Simulation summary

ZnFeSr2O6 (#225), P = 6 GPa by HSE06 → largest atomic spin magnetic moment 2.649 Bohr magnetons